Simulation summary

## monoclinic Rb2ThAu2Se4 in C2/m
HSEsol results
theoretical smallest direct gap: 1.576 eV

## monoclinic zinc pyroarsenate (Zn2As2O7) in C2/m, under 15 GPa
PBEsol+SOC results
theoretical smallest direct gap: 3.068 eV

## cubic Rb3OI in Pm-3m
revTPSS results
theoretical smallest direct gap: 0.799 eV

## monoclinic Mg2Bi3As in C2, at the lattice parameters of Mg2Sb3As
DFT (LDA) results
remark: doubtful: the gap is so narrow that the bands may be crossed or inverted
theoretical smallest direct gap: 0.274 eV

## orthorhombic B3AlP3As in Pmm2
EV93 results
theoretical smallest direct gap: 0.226 eV

## orthorhombic CaPbTi2O6 in Pmm2
DFT-HSE06 results
theoretical smallest direct gap: 4.190 eV

## tetragonal lead metatantalate (PbTa2O6) in P4/mmm, +1.5% [001] uniaxial strain
DFT-HSE06 results
theoretical smallest direct gap: 3.738 eV

## stannite Cu2HgGeS4, +1% (110) biaxial strain
r²SCAN+SOC results
theoretical smallest direct gap: 0.271 eV
measured: unstrained Cu2HgGeS4 (high-temperature orthorhombic, Pmn21): band gap 1.6 eV

## pyrophyllite dehydroxylate (Al2Si4O11), +0.75% (001) biaxial strain
evGW@r²SCAN results
theoretical smallest direct gap: 8.358 eV

## monoclinic Te3SeO8 in C2, under 8 GPa
HSEsol results
theoretical smallest direct gap: 4.412 eV

## rhombohedral PbCd5S6 in R3
DFT-r2SCAN results
theoretical smallest direct gap: 1.927 eV

## monoclinic Zn7S4TeSe2 in Cm
DFT-HSE06 results
theoretical smallest direct gap: 1.925 eV

## orthorhombic Ga3Al2P3Sb2 in Imm2, -3% (001) biaxial strain
PBE0 results
theoretical smallest direct gap: 1.675 eV

## orthorhombic Ba4BiAsO8 in Cmmm
DFT-r2SCAN results
theoretical smallest direct gap: 2.349 eV

## orthorhombic SrTiSi2O7 in Cmcm
evGW0@r²SCAN results
theoretical smallest direct gap: 7.689 eV

## monoclinic Li2YInSeS3 in Pm
evGW0@r²SCAN results
theoretical smallest direct gap: 2.456 eV

## orthorhombic Cu2SiSe2Te in Imm2
DFT (LDA) results
remark: doubtful: the gap is so narrow that the bands may be crossed or inverted
theoretical smallest direct gap: 0.142 eV

## Cd2Zr3O8 in C2/m, -2.4% uniaxial strain along [001]
LDA (VWN) results
theoretical smallest direct gap: 3.357 eV

## rhombohedral InSc3O6 in R-3
AM05 results
theoretical smallest direct gap: 4.142 eV

## LuSc3N4 in P-43m
DFT-r2SCAN results
theoretical smallest direct gap: 2.738 eV

## In4Al2NP5 in Pm
DFT-HSE06 results
theoretical smallest direct gap: 0.445 eV
hole mass (harmonic mean over directions): 0.217 m_e

## tetragonal lithium zinc thiophosphate (LiZnPS4) in I-4
DFT (LDA) results
theoretical smallest direct gap: 2.879 eV

## monoclinic KLiMgO2 in C2/m
DFT-HSE06 results
theoretical smallest direct gap: 5.168 eV

## rhombohedral InGa2AlP4 in R3m
HISS results
theoretical smallest direct gap: 2.494 eV